DFT results

Within DFT-HSE06, monoclinic MgZn<sub>2</sub>(AsO<sub>4</sub>)<sub>2</sub> (space group P2<sub>1</sub>/c, monoclinic) is found to have an enthalpy of formation of -1.7 eV atom⁻¹.
tetragonal Ba<sub>12</sub>Al<sub>14</sub>O<sub>33</sub> (space group I-4, tetragonal) was studied in DFT-r2SCAN, where its enthalpy of formation equals -3.2 eV atom⁻¹.
Experiment gives CaTeO3 (phase not stated) a formation enthalpy of -1123 kJ/mol. Within r2SCAN+rVV10, CaTeO3 (space group Pnma) is found to have an enthalpy of formation of -2.2 eV atom⁻¹.
Within DFT-r2SCAN, rhombohedral Sc<sub>4</sub>Ni<sub>3</sub>Ga (space group R-3m, rhombohedral) is found to have an enthalpy of formation of -0.5 eV atom⁻¹.